Simulation summary

According to ωB97X-D3(BJ), the transition state of the gas-phase protolysis Rh(cod)Cp + HCOOH → Rh(HCOO)(cod) + CpH (singlet path; cod: 1,5-cyclooctadiene) has a Rh···C separation in the bond undergoing cleavage of 2.32 angstrom, a Mayer bond order (MBO) of the Rh–C bond being broken of 0.71, a H···O separation in the bond undergoing cleavage of 1.24 angstrom, a Mayer bond order (MBO) of the H–O bond being broken of 0.44, an incipient Rh–O bond distance of 2.13 angstrom and a MBO(Rh···O) for the bond being formed of 0.28.
According to ωB97X-D3(BJ), the RhH(CH2CHCH2)2···BH2CH2CHCH2 product complex formed by gas-phase ligand exchange between Rh(CH2CHCH2)3 and BH3 (singlet) has a distance between the Rh and C atoms whose bond is broken in the reaction of 3.43 angstrom, a bond order (Mayer) of the Rh–C bond broken on going from reactants to products of 0.00, a distance between the B and H atoms whose bond is broken in the reaction of 1.36 angstrom, a bond order (Mayer) of the B–H bond broken on going from reactants to products of 0.60, a Rh–H distance (bond formed in the reaction) of 1.75 angstrom and a Mayer bond order of the Rh–H bond formed in the reaction of 0.34.
At the ωB97X-D3(BJ) level, the gas-phase TS for protolytic formation of RhI(CO)2 from Rh(CH2CHCH2)(CO)2 and HI with release of CH3CHCH2 (singlet path, step 2 of 2) shows a distance between the Rh and C atoms whose bond is broken in the reaction of 2.10 angstrom, a bond order (Mayer) of the Rh–C bond broken on going from reactants to products of 1.75, a distance between the H and I atoms whose bond is broken in the reaction of 2.95 angstrom, a bond order (Mayer) of the H–I bond broken on going from reactants to products of 0.06, a Rh–I distance (bond formed in the reaction) of 2.67 angstrom and a Mayer bond order of the Rh–I bond formed in the reaction of 0.84.
According to ωB97X-D3(BJ), a gas-phase ligand-exchange intermediate (reactants Rh(CH2CHCH2)3 + Al(CH3)2Cl, products Rh(CH2CHCH2)2Cl + Al(CH2CHCH2)(CH3)2) (singlet, with both the old and the new bonds) has a distance between the Rh and C atoms whose bond is broken in the reaction of 2.32 angstrom, a bond order (Mayer) of the Rh–C bond broken on going from reactants to products of 0.65, a distance between the Al and Cl atoms whose bond is broken in the reaction of 2.27 angstrom, a bond order (Mayer) of the Al–Cl bond broken on going from reactants to products of 0.65, a Rh–Cl distance (bond formed in the reaction) of 2.48 angstrom and a Mayer bond order of the Rh–Cl bond formed in the reaction of 0.46.
At the ωB97X-D3(BJ) level, the ligand-exchange pathway from Rh(CH2CHCH2)(CO)2 + Si2H6 to RhH(CO)2 + CH2CHCH2SiH2SiH3 in the gas phase shows a first reactant's reacting Rh–C bond length of 2.17 angstrom, a Mayer bond index for the Rh-C bond that reacts in the first reactant of 1.51, a Hirshfeld atomic charge on rhodium in reactant 1 of 0.16 e, an internuclear distance of the reacting Si–H bond in the second reactant of 1.49 angstrom, a Mayer bond order (MBO) of the reactive Si–H bond in the second reactant of 0.95 and a q(Si) (Hirshfeld, reacting atom of reactant 2) of 0.2 e.
According to ωB97X-D3(BJ), the reactant complex of the gas-phase ligand exchange RhCp(CO)2 + AlH3 → RhH(CO)2 + AlH2Cp (singlet) has a distance between the Rh and C atoms whose bond is broken in the reaction of 2.21 angstrom, a bond order (Mayer) of the Rh–C bond broken on going from reactants to products of 1.85, a distance between the Al and H atoms whose bond is broken in the reaction of 1.60 angstrom, a bond order (Mayer) of the Al–H bond broken on going from reactants to products of 0.94, a Rh–H distance (bond formed in the reaction) of 3.33 angstrom and a Mayer bond order of the Rh–H bond formed in the reaction of 0.02.
According to ωB97X-D3(BJ), an intermediate of the gas-phase ligand exchange RhCp(CO)2 + AlCl3 → RhCl(CO)2 + AlCpCl2 (singlet, with both the old and the new bonds) has a distance between the Rh and C atoms whose bond is broken in the reaction of 2.39 angstrom, a bond order (Mayer) of the Rh–C bond broken on going from reactants to products of 0.69, a distance between the Al and Cl atoms whose bond is broken in the reaction of 2.22 angstrom, a bond order (Mayer) of the Al–Cl bond broken on going from reactants to products of 0.73, a Rh–Cl distance (bond formed in the reaction) of 2.41 angstrom and a Mayer bond order of the Rh–Cl bond formed in the reaction of 0.49.
At the ωB97X-D3(BJ) level, the transition state for formation of Rh(CH2CHCH2)2(SiH3) and CH3CHCH2 from Rh(CH2CHCH2)3 and SiH4 by homogeneous vapor-phase silylation (singlet path) shows a Rh···C separation in the bond undergoing cleavage of 2.19 angstrom, a Mayer bond order (MBO) of the Rh–C bond being broken of 1.51, a H···Si separation in the bond undergoing cleavage of 2.21 angstrom, a Mayer bond order (MBO) of the H–Si bond being broken of 0.18, an incipient Rh–Si bond distance of 2.33 angstrom and a MBO(Rh···Si) for the bond being formed of 0.77.
According to ωB97X-D3(BJ), the transition state for formation of Rh(SiH3)(CO)2 and SiH3CH2CHCH2 from Rh(CH2CHCH2)(CO)2 and Si2H6 by homogeneous vapor-phase silylation (singlet path, step 1 of 2) has a distance between the Rh and C atoms whose bond is broken in the reaction of 2.14 angstrom, a bond order (Mayer) of the Rh–C bond broken on going from reactants to products of 1.80, a length of the Si-Si bond cleaved in the reaction of 2.38 angstrom, a Mayer bond order of the silicon–silicon bond that breaks during the reaction of 0.86, a Rh–Si distance (bond formed in the reaction) of 2.82 angstrom and a Mayer bond order of the Rh–Si bond formed in the reaction of 0.22.
According to PBE0-D3(BJ), gaseous Rh(CO)4 has a central-atom-to-ligand Rh-C distance of 1.929 angstrom, a q_IAO of the central Rh of 0.47 e and a QTAIM atomic charge q(Rh) at the central atom of 0.48 e.
According to ωB97X-D3(BJ), the product complex of the gas-phase silylation Rh(CH2CHCHCH2)Cp + SiH4 → Rh(CH2CHCHCH2)(SiH3) + CpH (singlet) has a distance between the Rh and C atoms whose bond is broken in the reaction of 2.14 angstrom, a bond order (Mayer) of the Rh–C bond broken on going from reactants to products of 2.18, a distance between the H and Si atoms whose bond is broken in the reaction of 2.62 angstrom, a bond order (Mayer) of the H–Si bond broken on going from reactants to products of 0.00, a Rh–Si distance (bond formed in the reaction) of 2.35 angstrom and a Mayer bond order of the Rh–Si bond formed in the reaction of 0.77.
At the ωB97X-D3(BJ) level, the gas-phase TS for protolytic formation of Rh(CH2CHCH2)2Cl from Rh(CH2CHCH2)3 and HCl with release of CH3CHCH2 (singlet path) shows a Rh···C separation in the bond undergoing cleavage of 2.13 angstrom, a Mayer bond order (MBO) of the Rh–C bond being broken of 1.47, a H···Cl separation in the bond undergoing cleavage of 1.69 angstrom, a Mayer bond order (MBO) of the H–Cl bond being broken of 0.44, an incipient Rh–Cl bond distance of 3.65 angstrom and a MBO(Rh···Cl) for the bond being formed of 0.08.
According to ωB97X-D3(BJ), the gas-phase ligand exchange Rh(C2H4)2Cp + AlCl3 → Rh(C2H4)2Cl + AlCpCl2 has a first reactant's reacting Rh–C bond length of 2.20 angstrom, a Mayer bond index for the Rh-C bond that reacts in the first reactant of 1.83, a Hirshfeld atomic charge on rhodium in reactant 1 of 0.37 e, an internuclear distance of the reacting Al–Cl bond in the second reactant of 2.07 angstrom, a Mayer bond order (MBO) of the reactive Al–Cl bond in the second reactant of 1.27 and a charge on the aluminum centre in the second reactant by Hirshfeld partitioning of 0.54 e.
At the ωB97X-D3(BJ) level, gaseous Rh(CO)(PMe3) (name: carbonyl(trimethylphosphine)rhodium) shows a center–ligand internuclear distance R(Rh–C) of 1.899 angstrom, a Rh–P interatomic distance of 2.339 angstrom and a C–Rh–P angle of 179 °.
At the ωB97X-D3(BJ) level, a gas-phase ligand-exchange intermediate (reactants Rh(CH2CHCH2)3 + AlI3, products Rh(CH2CHCH2)2I + Al(CH2CHCH2)I2) (singlet, with both the old and the new bonds) shows a distance between the Rh and C atoms whose bond is broken in the reaction of 2.35 angstrom, a bond order (Mayer) of the Rh–C bond broken on going from reactants to products of 0.73, a distance between the Al and I atoms whose bond is broken in the reaction of 2.59 angstrom, a bond order (Mayer) of the Al–I bond broken on going from reactants to products of 0.72, a Rh–I distance (bond formed in the reaction) of 2.68 angstrom and a Mayer bond order of the Rh–I bond formed in the reaction of 0.61.
According to ωB97X-D3(BJ), gaseous RhMe⁻ (doublet, anion of: methylrhodium) has a Rh–C interatomic distance of 2.016 angstrom.
According to ωB97X-D3(BJ), the gas-phase protolysis Rh(C2H4)2Cp + N2H4 → Rh(NH2NH)(C2H4)2 + CpH has a first reactant's reacting Rh–C bond length of 2.20 angstrom, a Mayer bond index for the Rh-C bond that reacts in the first reactant of 1.83, a Hirshfeld atomic charge on rhodium in reactant 1 of 0.37 e, an internuclear distance of the reacting H–N bond in the second reactant of 1.02 angstrom and a Mayer bond order (MBO) of the reactive H–N bond in the second reactant of 0.99.
At the ωB97X-D3(BJ) level, gaseous RhMeF⁺ (triplet, cation of: fluoro(methyl)rhodium) shows a Rh–C interatomic distance of 1.977 angstrom, a Rh–F interatomic distance of 1.823 angstrom and a C–Rh–F angle of 97 °.
At the ωB97X-D3(BJ) level, the gas-phase ligand exchange Rh(cod)Cp + Al(CH3)3 → Rh(CH3)(cod) + Al(CH3)2Cp (cod: 1,5-cyclooctadiene) shows a first reactant's reacting Rh–C bond length of 2.22 angstrom, a Mayer bond index for the Rh-C bond that reacts in the first reactant of 1.81, a Hirshfeld atomic charge on rhodium in reactant 1 of 0.35 e, an internuclear distance of the reacting Al–C bond in the second reactant of 1.96 angstrom, a Mayer bond order (MBO) of the reactive Al–C bond in the second reactant of 1.05 and a charge on the aluminum centre in the second reactant by Hirshfeld partitioning of 0.59 e.
According to ωB97X-D3(BJ), the product complex of the gas-phase protolysis RhCp(CO)2 + HI → RhI(CO)2 + CpH (singlet) has a distance between the Rh and C atoms whose bond is broken in the reaction of 2.33 angstrom, a bond order (Mayer) of the Rh–C bond broken on going from reactants to products of 0.73, a distance between the H and I atoms whose bond is broken in the reaction of 5.28 angstrom, a bond order (Mayer) of the H–I bond broken on going from reactants to products of 0.00, a Rh–I distance (bond formed in the reaction) of 2.62 angstrom and a Mayer bond order of the Rh–I bond formed in the reaction of 0.76.
At the ωB97X-D3(BJ) level, gaseous RhCp (name: (cyclopentadienyl)rhodium) shows a center–ligand internuclear distance R(Rh–C) of 2.250 angstrom.
At the ωB97X-D3(BJ) level, gaseous RhMeCl (name: chloro(methyl)rhodium) shows a Rh–C interatomic distance of 1.967 angstrom, a Rh–Cl interatomic distance of 2.219 angstrom and a C–Rh–Cl angle of 101 °.
According to ωB97X-D3(BJ), the transition state of the gas-phase ligand exchange Rh(CH2CHCH2)(CO)2 + SiH3N(CH3)2 → Rh(N(CH3)2)(CO)2 + SiH3CH2CHCH2 (singlet path) has a Rh···C separation in the bond undergoing cleavage of 2.25 angstrom, a Mayer bond order (MBO) of the Rh–C bond being broken of 0.75, a Si···N separation in the bond undergoing cleavage of 1.95 angstrom, a Mayer bond order (MBO) of the Si–N bond being broken of 0.63, an incipient Rh–N bond distance of 2.15 angstrom and a MBO(Rh···N) for the bond being formed of 0.36.
According to ωB97X-D3(BJ), gaseous Rh(CO)(NH3)⁺ (triplet, cation of: ammine(carbonyl)rhodium) (remark: a ground state's spin is unsure) has a Rh–C interatomic distance of 1.972 angstrom, a Rh–N interatomic distance of 2.160 angstrom and a C–Rh–N angle of 180 °.
According to ωB97X-D3(BJ), the gas-phase conversion of Rh(CH2CHCH2)3 to Rh(CH2CHCH2)2Cl via protonolysis by HCl with release of CH3CHCH2 has a first reactant's reacting Rh–C bond length of 2.13 angstrom, a Mayer bond index for the Rh-C bond that reacts in the first reactant of 1.77, a Hirshfeld atomic charge on rhodium in reactant 1 of 0.39 e, an internuclear distance of the reacting H–Cl bond in the second reactant of 1.28 angstrom and a Mayer bond order (MBO) of the reactive H–Cl bond in the second reactant of 0.99.
At the ωB97X-D3(BJ) level, the product complex of the gas-phase protolysis Rh(CH2CHCH2)3 + HCOOH → Rh(CH2CHCH2)2(HCOO) + CH3CHCH2 (singlet) shows a distance between the Rh and C atoms whose bond is broken in the reaction of 4.12 angstrom, a bond order (Mayer) of the Rh–C bond broken on going from reactants to products of 0.00, a distance between the H and O atoms whose bond is broken in the reaction of 2.50 angstrom, a bond order (Mayer) of the H–O bond broken on going from reactants to products of 0.00, a Rh–O distance (bond formed in the reaction) of 2.22 angstrom and a Mayer bond order of the Rh–O bond formed in the reaction of 0.77.
At the PBE0-D3(BJ) level, gaseous Rh(CO)3(NO) shows a central-atom-to-ligand Rh-C distance of 1.951 angstrom, a central-atom-to-ligand Rh-N distance of 1.781 angstrom, a q_IAO of the central Rh of 0.65 e and a QTAIM atomic charge q(Rh) at the central atom of 0.57 e.
At the ωB97X-D3(BJ) level, the gas-phase silylation Rh(CH2CHCH2)3 + Si2H6 → Rh(CH2CHCH2)2(SiH3) + SiH3CH2CHCH2 shows a first reactant's reacting Rh–C bond length of 2.13 angstrom, a Mayer bond index for the Rh-C bond that reacts in the first reactant of 1.77, a Hirshfeld atomic charge on rhodium in reactant 1 of 0.39 e, a reactive silicon–silicon bond length in the second reactant of 2.33 angstrom, a MBO of the reacting Si–Si bond in reactant 2 of 0.95 and a q(Si) (Hirshfeld, reacting atom of reactant 2) of 0.2 e.
At the ωB97X-D3(BJ) level, the product complex of the gas-phase ligand exchange Rh(C2H4)2Cp + AlH3 → RhH(C2H4)2 + AlH2Cp (singlet) shows a distance between the Rh and C atoms whose bond is broken in the reaction of 3.27 angstrom, a bond order (Mayer) of the Rh–C bond broken on going from reactants to products of 0.07, a distance between the Al and H atoms whose bond is broken in the reaction of 1.82 angstrom, a bond order (Mayer) of the Al–H bond broken on going from reactants to products of 0.45, a Rh–H distance (bond formed in the reaction) of 1.66 angstrom and a Mayer bond order of the Rh–H bond formed in the reaction of 0.50.
At the ωB97X-D3(BJ) level, gaseous RhMeF2⁻ (doublet, anion of: difluoro(methyl)rhodium) shows a Rh–C interatomic distance of 1.989 angstrom, a center–ligand internuclear distance R(Rh–F) of 1.962 angstrom, a smallest C–Rh–F bond angle of 93 °, a largest angle subtended at Rh by C and F of 94 ° and a θ(F–Rh–F) of 173 °.
At the ωB97X-D3(BJ) level, the ligand-exchange pathway from Rh(CH2CHCH2)3 + SiH(CH3)3 to RhH(CH2CHCH2)2 + Si(CH2CHCH2)(CH3)3 in the gas phase shows a first reactant's reacting Rh–C bond length of 2.13 angstrom, a Mayer bond index for the Rh-C bond that reacts in the first reactant of 1.77, a Hirshfeld atomic charge on rhodium in reactant 1 of 0.39 e, an internuclear distance of the reacting Si–H bond in the second reactant of 1.49 angstrom, a Mayer bond order (MBO) of the reactive Si–H bond in the second reactant of 0.94 and a charge on the silicon centre in the second reactant by Hirshfeld partitioning of 0.36 e.
According to ωB97X-D3(BJ), the transition state for gas-phase ligand exchange between Rh(CH2CHCH2)(CO)2 and Si2H6 to give RhH(CO)2 and CH2CHCH2SiH2SiH3 (singlet path, step 1 of 2) has a distance between the Rh and C atoms whose bond is broken in the reaction of 2.15 angstrom, a bond order (Mayer) of the Rh–C bond broken on going from reactants to products of 1.79, a distance between the Si and H atoms whose bond is broken in the reaction of 1.63 angstrom, a bond order (Mayer) of the Si–H bond broken on going from reactants to products of 0.60, a Rh–H distance (bond formed in the reaction) of 1.74 angstrom and a Mayer bond order of the Rh–H bond formed in the reaction of 0.37.